Relaxed structures from a DFT study of a Ga vacancy near the interface of SiO2 on the polar faces of GaN

They can include metastable forms and reference structures, such as a clean host or a free molecule. Learned potentials proposed many of the starting structures, and made any amorphous part.

A periodic cell (Ga78H6N75O73Si33, charge -1, net moment 2 μB), relaxed in r2SCAN:
265
Lattice="11.4786 0 0 -0.4415 11.4701 0 0.483 -0.349 25.1699" pbc="T T T"
N 8.528 7.259 0.53
N 9.444 4.132 0.676
N 0.191 6.494 0.694
N 1.986 0.344 0.828
N 1.089 3.42 0.807
N 6.29 4.921 0.754
N 3.273 5.744 0.757
N 7.772 10.326 0.834
N 10.393 1.11 0.859
N 7.243 1.88 0.869
N 4.186 2.64 0.929
N 10.841 9.523 0.855
N 4.61 10.864 0.929
N 5.411 8.096 1.065
Ga 8.08 5.436 1.234
N 2.58 8.791 1.223
Ga 11.189 4.715 1.326
Ga 10.306 7.708 1.293
Ga 6.874 0.086 1.442
Ga 3.737 0.855 1.447
Ga 0.65 1.642 1.437
Ga 9.06 2.387 1.413
Ga 2.858 3.967 1.395
Ga 5.058 6.257 1.37
Ga 1.928 6.952 1.429
Ga 7.223 8.518 1.373
Ga 5.951 3.206 1.481
Ga 1.118 10.043 1.454
Ga 9.527 10.827 1.486
Si 4.262 9.199 1.56
N 8.139 5.481 3.248
N 2.842 3.951 3.344
N 11.218 4.703 3.296
N 10.331 7.757 3.281
N 4.182 9.32 3.333
N 6.827 0.108 3.375
N 3.74 0.875 3.384
N 0.658 1.653 3.372
N 9.03 2.406 3.363
N 5.948 3.171 3.412
N 5.05 6.22 3.363
N 1.948 6.993 3.382
N 7.297 8.531 3.351
N 1.072 10.062 3.393
N 9.485 10.824 3.412
Ga 1.962 0.377 4.026
Ga 10.367 1.149 4.022
Ga 7.273 1.903 4.023
Ga 4.167 2.683 4.011
Ga 1.071 3.452 3.978
Ga 9.445 4.216 3.954
Ga 6.393 4.977 3.983
Ga 3.301 5.726 3.998
Ga 0.164 6.485 3.966
Ga 8.587 7.235 3.973
Ga 5.532 7.992 3.973
Ga 2.393 8.786 4.014
Ga 10.787 9.521 4.009
Ga 7.72 10.297 4.026
Ga 4.626 11.099 4.045
N 1.065 3.454 5.915
N 9.441 4.225 5.911
N 6.386 4.99 5.939
N 3.302 5.753 5.931
N 0.184 6.512 5.919
N 8.576 7.259 5.934
N 5.503 8.042 5.935
N 2.421 8.823 5.948
N 10.803 9.554 5.949
N 1.957 0.385 5.956
N 10.361 1.157 5.965
N 7.257 1.912 5.957
N 4.159 2.691 5.953
N 7.713 10.324 5.968
N 4.62 11.09 5.972
Ga 1.971 7.023 6.542
Ga 6.837 0.133 6.61
Ga 3.715 0.901 6.586
Ga 0.653 1.677 6.604
Ga 9.025 2.439 6.579
Ga 5.939 3.213 6.579
Ga 2.82 3.985 6.564
Ga 11.21 4.718 6.552
Ga 8.131 5.49 6.624
Ga 5.065 6.258 6.599
Ga 10.331 7.782 6.584
Ga 7.266 8.54 6.61
Ga 4.189 9.3 6.615
Ga 1.078 10.081 6.621
Ga 9.486 10.834 6.607
N 6.836 0.146 8.549
N 3.705 0.913 8.516
N 0.673 1.688 8.544
N 9.013 2.442 8.512
N 5.927 3.23 8.521
N 2.801 4.023 8.485
N 11.197 4.728 8.483
N 1.99 7.052 8.461
N 10.322 7.803 8.52
N 9.502 10.839 8.546
N 8.107 5.502 8.591
N 5.068 6.28 8.554
N 7.268 8.562 8.566
N 4.197 9.319 8.572
N 1.08 10.101 8.577
Ga 0.219 6.528 9.037
Ga 4.12 2.738 9.066
Ga 4.608 11.146 9.138
Ga 10.37 1.184 9.15
Ga 7.245 1.95 9.172
Ga 1.057 3.491 9.191
Ga 9.448 4.213 9.184
Ga 3.288 5.783 9.187
Ga 8.577 7.287 9.236
Ga 5.529 8.034 9.244
Ga 2.401 8.807 9.173
Ga 10.806 9.553 9.24
Ga 7.74 10.349 9.214
Ga 1.964 0.416 9.272
Ga 6.331 4.99 9.27
N 4.054 2.786 10.938
N 0.275 6.561 10.901
N 10.379 1.197 11.037
N 7.2 1.967 11.113
N 1.014 3.554 11.135
N 9.425 4.204 11.131
N 3.305 5.814 11.099
N 2.442 8.825 11.117
N 7.782 10.378 11.146
N 4.593 11.186 11.09
N 8.563 7.285 11.209
N 10.836 9.499 11.225
N 1.995 0.426 11.283
N 6.267 4.981 11.285
N 5.541 8.075 11.257
Ga 4.196 9.386 11.508
Ga 11.182 4.876 11.638
Ga 6.85 0.172 11.735
Ga 3.79 1.069 11.728
Ga 5.781 3.133 11.723
Ga 10.404 7.635 11.7
Ga 9.016 2.391 11.752
Ga 2.793 4.049 11.774
Ga 8.075 5.46 11.792
Ga 1.959 7.027 11.8
Ga 9.579 10.897 11.762
Ga 0.593 1.747 11.927
Ga 7.32 8.637 11.928
Ga 1.122 10.07 11.886
Ga 4.958 6.306 11.997
O 10.659 6.079 13.102
O 4.91 2.075 13.186
H 2.854 4.013 13.298
H 1.765 6.89 13.306
O 6.045 11.136 13.411
O 10.592 -0.157 13.453
O 8.809 1.843 13.472
O 8.182 5.361 13.591
O 1.334 9.638 13.624
O 7.405 8.907 13.741
O 4.722 6.488 13.822
Si 9.616 5.591 14.266
Si 9.626 0.77 14.369
Si 6.905 10.275 14.467
Si 4.935 2.461 14.778
O 3.374 10.709 14.845
O 5.997 3.702 14.875
O 10.122 4.207 14.907
Si 2.247 9.52 14.92
O 8.14 11.178 15.043
O 3.038 8.113 15.064
Si 3.842 6.708 15.162
O 3.484 2.907 15.335
O 2.759 5.479 15.33
O 9.61 6.788 15.361
O 10.469 1.616 15.488
O 5.435 1.197 15.639
O 0.938 3.431 15.66
O 5.825 10.103 15.691
Si 10.839 3.143 15.887
Si 2.433 4 15.91
Si 4.572 11.115 15.869
O 7.277 5.894 16.053
Si 6.705 4.364 16.174
O 1.368 9.744 16.248
Si 8.444 6.974 16.453
O 4.695 6.781 16.587
O 8.063 8.549 16.605
O 7.853 3.355 16.684
O 10.285 10.032 16.731
O 5.558 4.447 17.327
O 10.309 3.373 17.43
Si 0.259 9.674 17.383
Si 8.829 9.751 17.393
O 3.985 11.02 17.37
O 2.542 4.094 17.506
O 7.838 11.003 17.639
Si 5.169 5.924 17.9
O 8.991 6.56 17.918
Si 8.784 3.252 18.014
O 0.227 8.171 18.021
O 0.649 10.781 18.521
O 8.531 1.857 18.775
O 6.489 6.409 18.767
Si 4.689 0.066 18.871
Si 7.819 0.421 18.914
Si 2.567 4.915 18.878
O 3.93 5.802 18.936
O 9.241 9.33 18.918
O 6.226 0.529 19.002
O 1.274 5.885 19.045
O 8.324 4.393 19.081
Si 8.048 5.996 19.111
O 3.787 1.366 19.229
Si 0.771 7.398 19.338
O 2.095 8.22 19.783
O 3.886 10.248 19.803
Si 0.968 -0.121 20.037
O 2.588 3.754 19.992
O 1.393 1.429 20.198
Si 2.833 2.187 20.262
Si 9.202 10.19 20.291
O 7.899 11.146 20.27
O 8.545 6.61 20.517
O 11.094 7.37 20.487
O 10.483 11.151 20.521
Si 2.728 9.454 20.59
O 1.538 10.487 20.977
Si 9.681 7.496 21.277
O 9.17 9.038 21.398
O 3.55 2.191 21.709
O 5.472 0.38 21.956
O 3.316 8.833 21.967
Si 4.663 1.609 22.698
O 9.782 7.089 22.852
O 1.099 7.527 23.083
Si 2.492 8.299 23.267
Ga 5.686 10.939 23.305
O 10.484 2.224 23.516
O 5.653 2.556 23.512
O 10.786 4.815 23.522
O 4.981 5.097 23.471
O 1.26 0.494 23.564
O 7.44 6.022 23.556
O 7.831 -0.312 23.681
O 8.282 3.518 23.674
O 2.289 4.952 23.666
Ga 0.716 5.892 23.849
O 7.896 8.553 23.833
O 9.878 10.431 23.825
O 3.84 0.72 23.852
Ga 6.638 4.363 23.882
Si 8.544 7.048 23.924
Si 9.842 3.605 24.003
Ga 11.013 0.636 24.064
Si 3.67 5.63 24.14
O 3.5 7.291 24.062
O 2.179 9.698 24.08
Si 2.531 -0.149 24.235
Si 8.391 10.025 24.234
O 4.892 10.064 24.703
H 7.723 1.596 25.015
H 1.602 3.086 24.952
H 11.301 9.261 25.004
H 4.803 2.332 25.073

A periodic cell (Ga78H6N75O73Si33, charge -1, net moment 2 μB), relaxed in r2SCAN:
265
Lattice="11.4786 0 0 -0.4415 11.4701 0 0.483 -0.349 25.1699" pbc="T T T"
N 8.515 7.246 0.545
Si 4.296 9.321 0.56
N 9.432 4.122 0.694
N 0.2 6.49 0.699
N 1.98 0.317 0.834
N 1.072 3.397 0.835
N 6.268 4.903 0.768
N 3.254 5.705 0.758
N 10.383 1.097 0.877
N 7.224 1.855 0.911
N 10.841 9.515 0.871
N 7.743 10.323 0.871
N 4.155 2.606 0.954
N 5.379 8.104 1.071
N 2.638 8.818 1.1
Ga 8.058 5.423 1.235
N 4.587 10.89 1.228
Ga 11.185 4.708 1.332
Ga 10.3 7.696 1.287
Ga 0.648 1.611 1.447
Ga 9.033 2.367 1.42
Ga 2.844 3.937 1.419
Ga 5.028 6.262 1.352
Ga 1.963 6.99 1.404
Ga 7.196 8.52 1.386
Ga 6.789 0.056 1.493
Ga 3.755 0.793 1.484
Ga 5.922 3.18 1.489
Ga 1.149 10.012 1.472
Ga 9.504 10.812 1.489
N 11.2 4.694 3.31
N 8.116 5.47 3.26
N 10.313 7.743 3.288
N 6.842 0.119 3.45
N 3.693 0.898 3.446
N 0.635 1.638 3.393
N 9.014 2.404 3.382
N 5.918 3.162 3.434
N 2.816 3.949 3.371
N 5.028 6.208 3.354
N 1.926 6.989 3.371
N 7.277 8.518 3.362
N 1.052 10.05 3.409
N 9.466 10.809 3.428
N 4.15 9.293 3.652
Ga 9.426 4.211 3.947
Ga 5.504 7.983 3.939
Ga 1.942 0.364 4.044
Ga 10.342 1.136 4.019
Ga 7.253 1.901 4.035
Ga 4.135 2.681 4.034
Ga 1.048 3.438 3.981
Ga 6.364 4.968 3.974
Ga 3.277 5.729 3.991
Ga 0.152 6.475 3.956
Ga 8.566 7.225 3.967
Ga 2.356 8.767 4.021
Ga 10.769 9.508 4.002
Ga 7.696 10.289 4.033
Ga 4.61 11.108 4.003
N 1.033 3.439 5.933
N 9.415 4.221 5.92
N 6.351 4.98 5.946
N 3.269 5.737 5.944
N 0.158 6.493 5.932
N 8.552 7.248 5.944
N 1.922 0.368 5.99
N 10.326 1.143 5.983
N 7.22 1.912 5.982
N 4.119 2.689 5.994
N 5.481 8.015 5.958
N 2.372 8.802 5.988
N 10.775 9.534 5.958
N 7.681 10.305 5.99
N 4.59 11.096 5.999
Ga 1.942 7.004 6.549
Ga 6.802 0.122 6.6
Ga 3.689 0.887 6.588
Ga 0.622 1.663 6.598
Ga 8.985 2.438 6.556
Ga 5.901 3.208 6.581
Ga 2.78 3.975 6.581
Ga 11.182 4.703 6.553
Ga 8.095 5.481 6.608
Ga 5.03 6.245 6.598
Ga 10.305 7.764 6.579
Ga 7.233 8.521 6.605
Ga 4.162 9.294 6.586
Ga 1.042 10.063 6.625
Ga 9.453 10.807 6.587
N 3.666 0.894 8.545
N 8.955 2.445 8.494
N 5.873 3.22 8.536
N 2.737 4 8.527
N 11.166 4.7 8.507
N 1.956 7.025 8.48
N 10.291 7.783 8.536
N 9.464 10.806 8.54
N 6.799 0.13 8.566
N 0.627 1.664 8.562
N 8.063 5.492 8.588
N 5.018 6.255 8.573
N 7.231 8.544 8.58
N 4.159 9.301 8.583
N 1.04 10.08 8.604
Ga 0.186 6.505 9.036
Ga 10.293 1.166 9.055
Ga 4.074 2.721 9.078
Ga 4.573 11.121 9.136
Ga 1.93 0.39 9.249
Ga 7.194 1.941 9.151
Ga 1.001 3.454 9.218
Ga 9.4 4.209 9.164
Ga 3.245 5.758 9.208
Ga 8.539 7.269 9.229
Ga 5.488 8.013 9.23
Ga 2.367 8.781 9.164
Ga 10.768 9.532 9.239
Ga 7.702 10.329 9.199
Ga 6.293 4.976 9.267
N 10.249 1.186 10.937
N 0.242 6.519 10.906
N 3.996 2.763 10.961
N 7.142 1.959 11.102
N 9.373 4.207 11.114
N 3.247 5.764 11.134
N 2.395 8.794 11.121
N 4.548 11.154 11.124
N 8.525 7.269 11.21
N 7.758 10.366 11.153
N 1.94 0.408 11.318
N 0.916 3.437 11.251
N 6.228 4.962 11.291
N 5.501 8.047 11.26
N 10.798 9.486 11.272
Ga 4.15 9.344 11.497
Ga 11.119 4.85 11.649
Ga 6.812 0.161 11.708
Ga 3.761 1.048 11.742
Ga 0.453 1.583 11.724
Ga 8.932 2.416 11.7
Ga 5.733 3.126 11.73
Ga 10.364 7.6 11.7
Ga 9.55 10.906 11.721
Ga 2.739 4.001 11.82
Ga 8.028 5.454 11.8
Ga 1.914 6.997 11.816
Ga 7.283 8.615 11.911
Ga 1.103 10.028 11.912
Ga 4.922 6.276 12.002
O 10.626 6.083 13.096
O 10.924 0.307 13.246
O 4.888 2.094 13.209
H 2.754 3.953 13.345
H 1.707 6.915 13.325
O 6.612 -0.172 13.445
O 8.906 1.987 13.464
O 8.166 5.351 13.599
O 7.381 8.932 13.712
O 1.387 9.725 13.662
O 4.75 6.429 13.831
Si 9.785 0.923 14.292
Si 9.593 5.613 14.274
Si 7.027 10.351 14.418
Si 4.949 2.494 14.797
O 3.502 10.694 14.842
O 8.438 11.129 14.789
O 6.011 3.733 14.875
O 10.14 4.258 14.937
Si 2.337 9.54 14.927
O 3.107 8.119 14.989
Si 3.882 6.71 15.166
O 9.602 6.831 15.342
O 3.497 2.933 15.357
O 2.783 5.505 15.372
O 10.531 1.691 15.51
O 5.464 1.25 15.672
O 0.962 3.493 15.676
O 6.013 10.243 15.701
Si 10.869 3.224 15.934
Si 4.677 11.148 15.879
Si 2.464 4.029 15.954
O 7.283 5.939 16.045
Si 6.721 4.405 16.171
O 1.484 9.716 16.275
Si 8.453 7.012 16.455
O 4.719 6.822 16.594
O 8.108 8.594 16.604
O 7.882 3.409 16.68
O 10.384 9.988 16.684
O 5.573 4.483 17.323
Si 0.338 9.622 17.379
Si 8.932 9.769 17.378
O 4.06 10.99 17.36
O 10.328 3.437 17.465
O 2.567 4.082 17.547
O 8.004 11.079 17.57
Si 5.185 5.957 17.908
O 9.001 6.579 17.912
Si 8.791 3.301 18.027
O 0.263 8.104 17.983
O 0.696 10.734 18.516
O 8.546 1.9 18.767
O 6.502 6.454 18.761
Si 4.763 0.016 18.875
Si 7.903 0.429 18.873
O 6.31 0.46 18.945
Si 2.615 4.892 18.931
O 3.95 5.822 18.942
O 9.329 9.352 18.9
O 8.316 4.43 19.091
O 1.304 5.837 19.108
Si 8.056 6.035 19.117
O 3.886 1.328 19.249
Si 0.786 7.362 19.335
O 2.101 8.22 19.721
O 3.942 10.186 19.781
Si 1.033 -0.127 20.02
O 2.721 3.722 20.03
O 1.467 1.422 20.142
O 7.977 11.158 20.224
Si 2.924 2.14 20.29
Si 9.276 10.204 20.284
O 8.545 6.65 20.515
O 11.097 7.358 20.468
O 10.551 11.167 20.515
Si 2.756 9.419 20.562
O 1.603 10.489 20.958
Si 9.699 7.504 21.29
O 9.221 9.055 21.387
O 3.584 2.069 21.756
O 5.532 0.28 21.934
O 3.285 8.746 21.925
Si 4.74 1.482 22.715
O 9.763 7.086 22.852
O 1.067 7.46 23.022
Si 2.463 8.231 23.233
Ga 5.515 10.596 23.218
O 10.524 2.243 23.532
O 5.652 2.491 23.535
O 10.739 4.833 23.54
O 4.956 5.023 23.469
O 1.277 0.472 23.583
O 7.426 6.002 23.579
O 8.275 3.493 23.682
O 2.242 4.823 23.683
O 3.939 0.499 23.844
O 7.904 8.543 23.849
O 9.746 10.517 23.802
O 7.144 11.065 23.793
Ga 6.626 4.324 23.898
Ga 0.713 5.851 23.856
Si 8.53 7.036 23.937
Si 9.831 3.599 24.023
O 3.395 7.152 24.026
Ga 11.016 0.642 24.083
Si 3.625 5.514 24.135
O 4.863 9.226 24.117
O 2.117 9.627 24.053
Si 2.533 -0.215 24.247
Si 8.291 10.048 24.268
H 1.594 3.072 24.979
H 11.318 9.247 25.02
H 7.662 1.523 25.056
H 4.776 2.284 25.097

A periodic cell (Ga78H6N75O73Si33, charge -2, net moment 1 μB), relaxed in r2SCAN:
265
Lattice="11.4786 0 0 -0.4415 11.4701 0 0.483 -0.349 25.1699" pbc="T T T"
N 8.515 7.254 0.542
N 9.439 4.119 0.692
N 0.193 6.481 0.723
N 1.994 0.337 0.809
N 1.078 3.409 0.83
N 6.281 4.91 0.771
N 3.265 5.731 0.757
N 7.715 10.349 0.808
N 10.393 1.102 0.87
N 7.216 1.85 0.878
N 4.158 2.61 0.95
N 10.824 9.525 0.857
N 5.364 8.116 1.087
N 4.558 10.874 1.089
Ga 8.068 5.428 1.231
Ga 11.187 4.708 1.34
Ga 10.304 7.707 1.286
Ga 7.167 8.536 1.348
N 2.552 8.788 1.292
Ga 6.728 0.046 1.419
Ga 3.775 0.779 1.45
Ga 0.668 1.611 1.431
Ga 9.027 2.358 1.397
Ga 2.856 3.957 1.396
Ga 5.041 6.279 1.353
Ga 1.959 7.016 1.424
Ga 1.155 10.005 1.442
Ga 5.925 3.182 1.474
Si 4.174 9.261 1.543
Ga 9.483 10.815 1.456
N 11.197 4.689 3.319
N 8.124 5.472 3.26
N 10.319 7.747 3.291
N 6.832 0.112 3.41
N 3.703 0.881 3.439
N 0.639 1.648 3.384
N 9.011 2.4 3.368
N 5.928 3.16 3.425
N 2.827 3.939 3.362
N 5.035 6.205 3.376
N 1.923 6.944 3.417
N 7.289 8.526 3.353
N 4.196 9.291 3.413
N 1.031 10.08 3.421
N 9.458 10.814 3.404
Ga 9.425 4.205 3.937
Ga 5.509 7.994 3.949
Ga 2.392 8.775 3.901
Ga 1.944 0.367 4.027
Ga 10.346 1.136 3.991
Ga 7.252 1.886 4.008
Ga 4.144 2.666 4.005
Ga 1.058 3.441 3.967
Ga 6.371 4.967 3.963
Ga 3.284 5.717 3.991
Ga 0.154 6.474 3.958
Ga 8.57 7.235 3.951
Ga 10.771 9.521 3.986
Ga 7.693 10.296 4.005
Ga 4.613 11.075 3.996
N 1.044 3.445 5.933
N 9.42 4.218 5.919
N 6.367 4.979 5.946
N 0.157 6.5 5.94
N 8.556 7.25 5.94
N 2.393 8.81 5.932
N 1.932 0.38 5.988
N 10.336 1.147 5.971
N 7.232 1.908 5.969
N 4.137 2.689 5.979
N 3.285 5.737 5.951
N 5.491 8.023 5.956
N 10.774 9.541 5.955
N 7.691 10.312 5.978
N 4.601 11.086 5.985
Ga 8.994 2.434 6.545
Ga 11.188 4.711 6.534
Ga 1.954 7.022 6.506
Ga 6.81 0.121 6.583
Ga 3.705 0.889 6.557
Ga 0.628 1.667 6.58
Ga 5.916 3.207 6.563
Ga 2.801 3.978 6.557
Ga 8.107 5.485 6.599
Ga 5.046 6.249 6.582
Ga 10.307 7.772 6.567
Ga 7.242 8.529 6.59
Ga 4.16 9.289 6.564
Ga 1.061 10.056 6.572
Ga 9.46 10.815 6.574
N 3.69 0.904 8.524
N 8.973 2.444 8.499
N 5.896 3.225 8.529
N 2.768 4.012 8.507
N 11.172 4.716 8.495
N 1.968 7.036 8.457
N 10.298 7.794 8.53
N 9.474 10.821 8.539
N 6.816 0.136 8.556
N 0.639 1.676 8.567
N 8.081 5.497 8.591
N 5.041 6.265 8.565
N 7.246 8.553 8.575
N 4.172 9.307 8.574
N 1.054 10.083 8.573
Ga 0.199 6.522 9.013
Ga 10.305 1.167 9.067
Ga 7.21 1.942 9.148
Ga 4.096 2.729 9.058
Ga 2.379 8.789 9.14
Ga 4.591 11.126 9.114
Ga 1.958 0.384 9.191
Ga 1.029 3.491 9.158
Ga 9.415 4.211 9.159
Ga 3.264 5.776 9.179
Ga 8.551 7.279 9.221
Ga 5.504 8.023 9.216
Ga 10.781 9.544 9.218
Ga 7.714 10.335 9.196
Ga 6.308 4.983 9.255
N 4.022 2.776 10.946
N 0.254 6.537 10.891
N 10.297 1.188 10.979
N 7.167 1.961 11.106
N 9.393 4.204 11.119
N 3.27 5.79 11.112
N 2.406 8.812 11.103
N 4.564 11.167 11.102
N 0.962 3.5 11.188
N 8.538 7.281 11.214
N 10.813 9.495 11.24
N 7.768 10.375 11.152
N 1.97 0.42 11.295
N 6.244 4.974 11.29
N 5.517 8.062 11.258
Ga 0.547 1.668 11.531
Ga 4.162 9.358 11.474
Ga 11.134 4.873 11.628
Ga 6.824 0.163 11.714
Ga 3.788 1.06 11.719
Ga 8.957 2.412 11.726
Ga 5.758 3.135 11.721
Ga 10.38 7.622 11.677
Ga 2.777 4.032 11.791
Ga 8.046 5.462 11.792
Ga 1.931 7.016 11.795
Ga 9.558 10.89 11.758
Ga 7.293 8.631 11.92
Ga 1.103 10.04 11.888
Ga 4.938 6.296 11.993
O 10.648 6.078 13.096
O 4.899 2.11 13.204
H 2.759 3.969 13.318
H 1.731 6.92 13.305
O 10.737 0.057 13.359
O 6.106 11.251 13.436
O 8.87 1.939 13.476
O 8.18 5.354 13.593
O 1.379 9.707 13.636
O 7.382 8.948 13.73
O 4.732 6.452 13.827
Si 9.7 0.853 14.338
Si 9.606 5.615 14.268
Si 6.95 10.339 14.454
Si 4.949 2.501 14.794
O 6.019 3.733 14.885
O 10.135 4.257 14.946
Si 2.3 9.547 14.922
O 3.431 10.732 14.866
O 3.091 8.137 15.017
O 8.267 11.181 14.957
Si 3.869 6.723 15.168
O 9.599 6.84 15.333
O 3.499 2.95 15.352
O 2.768 5.514 15.369
O 10.514 1.672 15.492
O 5.45 1.249 15.668
O 0.958 3.476 15.675
O 5.907 10.199 15.713
Si 10.861 3.199 15.921
Si 4.613 11.161 15.902
Si 2.455 4.035 15.954
O 7.287 5.939 16.043
Si 6.721 4.408 16.182
O 1.423 9.728 16.255
Si 8.45 7.021 16.447
O 4.716 6.822 16.591
O 8.086 8.603 16.603
O 7.877 3.409 16.701
O 10.339 10.032 16.718
O 5.572 4.489 17.329
Si 0.307 9.669 17.388
Si 8.886 9.784 17.39
O 4.006 11.048 17.391
O 10.329 3.412 17.46
O 2.557 4.099 17.547
O 7.958 11.089 17.628
Si 5.186 5.966 17.913
O 9.005 6.599 17.903
Si 8.798 3.315 18.04
O 0.228 8.161 18.008
O 0.687 10.8 18.5
O 8.542 1.92 18.806
O 6.511 6.458 18.755
Si 4.719 0.085 18.903
Si 7.87 0.467 18.9
Si 2.601 4.917 18.929
O 3.948 5.83 18.941
O 9.254 9.369 18.921
O 6.284 0.489 18.953
O 8.342 4.456 19.096
O 1.298 5.881 19.075
Si 8.068 6.063 19.121
O 3.866 1.41 19.256
Si 0.798 7.406 19.335
O 2.129 8.253 19.681
O 3.908 10.268 19.825
Si 1.018 -0.091 20.021
O 2.669 3.765 20.044
O 1.477 1.442 20.197
O 8.369 -0.271 20.306
Si 2.924 2.196 20.345
Si 9.262 10.223 20.294
O 10.947 -0.238 20.454
O 8.581 6.685 20.505
O 11.131 7.403 20.489
Si 2.74 9.439 20.583
O 1.533 10.464 20.949
Si 9.725 7.527 21.305
O 6.201 9.104 21.294
O 9.257 9.091 21.407
O 5.641 0.578 21.686
O 3.616 2.158 21.787
O 3.276 8.76 21.92
Ga 6.335 10.739 22.018
Si 4.806 1.517 22.715
O 9.797 7.093 22.854
O 1.108 7.502 23.12
Si 2.525 8.251 23.275
O 10.567 2.238 23.529
O 10.779 4.83 23.543
O 4.994 5.017 23.477
O 1.307 0.445 23.56
O 5.71 2.509 23.571
O 7.483 5.965 23.555
O 7.188 11.021 23.567
O 8.313 3.474 23.668
O 2.292 4.901 23.677
O 3.976 0.524 23.753
O 7.92 8.523 23.819
O 9.772 10.509 23.794
Ga 6.653 4.304 23.9
Ga 0.741 5.869 23.896
Si 8.552 7.024 23.936
Si 9.866 3.595 24.02
O 3.561 7.217 23.959
Ga 11.059 0.631 24.084
Si 3.686 5.581 24.13
O 2.249 9.663 24.053
Si 2.604 -0.191 24.218
Si 8.294 10.04 24.209
H 7.647 1.551 25.023
H 1.594 3.083 24.975
H 11.302 9.244 25.005
H 4.789 2.286 25.094
